HfN8Si5 (I-4) was studied in PBE, where its calculated Eg equals 3.36 eV.

4H-Ge (P63/mmc) (biaxially strained by +2.25% in the (10-10) plane, cell otherwise fixed) was studied in PBEsol, where its lowest Γ-point phonon frequency excluding acoustic modes (imaginary reported as negative) equals 47.52 cm^-1.

Within PET-OMAD-S (machine-learned potential), NbGe2 (Cmcm) (remark: without LO-TO splitting) is found to have a highest-frequency Γ mode without LO–TO splitting of 251 cm^-1.

Within PBEsol, CMo2NTi2 (Imm2) (+1.6% (100) biaxial strain) is found to have an average volume per atom of 12.5 Å³/atom.

NbO5W (I4mm) was studied in PBE, where its calculated Eg equals 0.00 eV.

Within r²SCAN, AgCuI2 (P3m1) is found to have a calculated Eg (direct) of 1.490 eV.

BrCl3Rb4 (Pmmm) was studied in HSE06@PBE, where its calculated Eg (direct) equals 6.038 eV.

Within PBEsol, Ge2N4Si (I-42d) (biaxially strained by -3.6% in the (001) plane, cell otherwise fixed) is found to have a calculated Eg (direct) of 3.277 eV.